Task: estimate the r²SCAN+rVV10 result for SnHg2SiP4 in I-4.
Answer: formation energy from the elements -0.06 eV per atom